Calculated properties

N at the Σ5 (210)[001] symmetric tilt grain boundary in bcc Mo, one solute atom per 0.89 nm² by r²SCAN (remark: only its sign was checked against measurements) => Rice-Wang ΔW_sep per solute, most favorable free-surface site on either side of the fracture (< 0 embrittling) -0.89 eV, ΔW_sep (solute at its lowest-energy fracture-surface site) -0.16 J/m²